DFT results

[r2SCAN+rVV10 shifted to the HSE06 gap] BaSr2Eu2Cl10 (I4/mmm): refractive index at long wavelengths = 1.69, electronic permittivity = 2.85, refractive index at 589 nm = 1.71, birefringence at long wavelengths = 0.001, birefringence at 589 nm = 0.001, Abbe number = 43